Simulation summary

With LAK on r2SCAN geometries, we obtain for a Zn atom (bonded to 4 O; 3.58 Å from the defect) at an O vacancy holding one H (charge +1; as H on metal; the missing O was bonded to 1 Ga and 2 Zn; nearest metals Ga at 1.9 Å, Zn at 2.1 Å, Zn at 2.2 Å, Zn at 3.0 Å and Ga at 3.0 Å) in low-density amorphous InGaZnO₄ (5.24 g/cm³) (remark: such values missed their lab check; a learned potential made the glass; includes a lasting rearrangement of the glass) a ⁶⁷Zn quadrupole coupling constant (C_Q) of -15.1 MHz.